| Crystal | Space group | Theory | me* along b [m_0] | Electron effective mass along [001] [m_0] | Electron m* (∥ a) [m_0] |
|---|---|---|---|---|---|
| BiAlSe3 | Ama2 | r2SCAN+rVV10 | 0.33 | 0.55 | 0.55 |